DFT results

ωB97M-V//ωB97X-D3(BJ) run on gas-phase EI fragmentation SiH₃(OAc) + e⁻ → [OAc]⁺ (rearrangement ion) + SiH₃ + 2e⁻ (remark: not checked against measurements) finished: thermochemical threshold Eth(0 K) = 12.56 eV
B2GP-PLYP-D3(BJ)//ωB97X-D3(BJ) run on the gas-phase dissociative electron attachment e⁻ + TiH3Cl → TiH3⁻ + Cl (remark: not checked against measurements) finished: thermochemical threshold Eth(0 K) = 3.41 eV
CCSD(T)//ωB97X-D3(BJ) run on dissociative electron attachment to gas-phase ZrOBr₂ yielding ZrBr₂⁻ + O (remark: not checked against measurements; a ground state's spin is unsure) finished: thermochemical threshold Eth(0 K) = 6.07 eV
r2SCAN-D4//ωB97X-D3(BJ) run on gas-phase dissociative ionization e⁻ + AsH2(iPr) → AsH(iPr) + H⁺ + 2 e⁻ (remark: not checked against measurements) finished: thermochemical threshold Eth(0 K) = 16.62 eV
PBE0-D3(BJ)//ωB97X-D3(BJ) run on gas-phase dissociative ionization e⁻ + GaEtCl2 → GaEtCl⁺ + Cl + 2 e⁻ (remark: not checked against measurements) finished: thermochemical threshold Eth(0 K) = 11.17 eV
PBE0-D3(BJ)//ωB97X-D3(BJ) run on gas-phase dissociative electron attachment e⁻ + Ni(MeCp)(OH) → Ni(MeCp)⁻ + OH (remark: not checked against measurements; a ground state's spin is unsure) finished: thermochemical threshold Eth(0 K) = 3.35 eV
CCSD(T)//ωB97X-D3(BJ) run on dissociative electron ionisation of an isolated SOCl molecule giving neutral SO, Cl⁺ and 2 outgoing electrons (remark: not checked against measurements) finished: thermochemical threshold Eth(0 K) = 15.16 eV
r2SCAN-D4//ωB97X-D3(BJ) run on gas-phase ion-pair formation e⁻ + RuCpCl(CO)2 → RuCpCl(CO)⁻ + CO⁺ + e⁻ (remark: not checked against measurements) finished: thermochemical threshold Eth(0 K) = 13.78 eV
B2GP-PLYP-D3(BJ)//ωB97X-D3(BJ) run on gas-phase dissociative ionization e⁻ + Ru(acac)2(CO)2 → Ru(acac)(CO)2 + acac⁺ (rearranged) + 2 e⁻, acac: acetylacetonato (remark: not checked against measurements) finished: thermochemical threshold Eth(0 K) = 11.56 eV
PBE0-D3(BJ)//ωB97X-D3(BJ) run on the gas-phase dissociative electron attachment e⁻ + TiCp → Ti + Cp⁻ (remark: not checked against measurements; a ground state's spin is unsure) finished: thermochemical threshold Eth(0 K) = 2.06 eV
PBE0-D3(BJ)//ωB97X-D3(BJ) run on gas-phase EI fragmentation Mn(O₂CH)₂ + e⁻ → [O₂CH]⁺ (rearrangement ion) + Mn(O₂CH) + 2e⁻ (remark: not checked against measurements) finished: thermochemical threshold Eth(0 K) = 12.35 eV
r2SCAN-D4//ωB97X-D3(BJ) run on gas-phase dissociative electron attachment e⁻ + MoCpMe → MoCp⁻ + CH3 (remark: not checked against measurements) finished: thermochemical threshold Eth(0 K) = 1.76 eV
r2SCAN-D4//ωB97X-D3(BJ) run on the gas-phase dissociative ionization e⁻ + NCl3 → NCl2 + Cl⁺ + 2 e⁻ (remark: not checked against measurements) finished: thermochemical threshold Eth(0 K) = 14.32 eV
CCSD(T)//ωB97X-D3(BJ) run on gas-phase dissociative ionization e⁻ + As(NMe2) → As + NMe2⁺ + 2 e⁻ (remark: not checked against measurements; a ground state's spin is unsure; the ion is taken intact, though it has a lower isomer) finished: thermochemical threshold Eth(0 K) = 11.04 eV
B2GP-PLYP-D3(BJ)//ωB97X-D3(BJ) run on the gas-phase dissociative electron attachment e⁻ + InCl2(OH2) → InCl(OH2) + Cl⁻ (remark: not checked against measurements) finished: thermochemical threshold Eth(0 K) = -1.53 eV
r2SCAN-D4//ωB97X-D3(BJ) run on the gas-phase dissociative electron attachment e⁻ + CFBrI → CFBr⁻ + I (remark: not checked against measurements) finished: thermochemical threshold Eth(0 K) = 0.05 eV